Calculated properties

With optB86b-vdW, we obtain for InAlSb2 in P3m1 (+4.5% biaxial strain in the (11-20) plane, other dimensions held) a calculated band gap of 0.00 eV.